a-InGaZnO4 cooled at a rate of 3 × 10¹² K/s, O atom (bonded to 1 In and 2 Ga at 1.86 to 2.14 Å), defect-free, quenched sample 2 by HSE06 on r2SCAN geometries (remark: such values missed their lab check; a learned potential made the glass) → ¹⁷O QCC (C_Q) 5.80 MHz